Crystal, Symmetry, System, Theory, Remark, Work function [eV]
Fe5Pt4Ni, Pmmm, "(110) surface, 8.6 Å film", optPBE-vdW, -, 5.21
ThCd2, P6/mmm, "(10-11) surface, 13.3 Å film", HSE06, -, 3.60
WTa2Ge6, C222, "(001) face, slab thickness = 13.4 Å", HSE06, -, 4.33
Cu2NiTi, -, "film, in (010) orientation,, ~8 Å thick, indexed on the ordered crystal's axes, outermost Cu replaced by Co", PBEsol, -, 4.45
SnCu2Te3, Imm2, "(010) face, slab thickness = 19.3 Å", LDA, -, 4.76
Fe3Co2Ni, P3m1, "(11-20) surface, 4.9 Å film", HSE06, not the ground state, 4.18
CsCl-type IrYb, -, "(110) face, slab thickness = 9.3 Å", HSE06, -, 3.31
Cu2V3, I4/mmm, "(001) face, slab thickness = 6.9 Å", r2SCAN, -, 4.57
CuNiSr2, P6_3/mmc, "(10-10) face, slab thickness = 7.2 Å", r2SCAN+rVV10, -, 2.93
TiTe, P4/nmm, "sheet, 4 layers", HISS, -, 3.95
ZnSr4, I4/m, "(101) face, slab thickness = 7.5 Å", r2SCAN, -, 2.49
AgLaMgSi2, I-4m2, "(100) face, slab thickness = 4.2 Å", r2SCAN, -, 3.18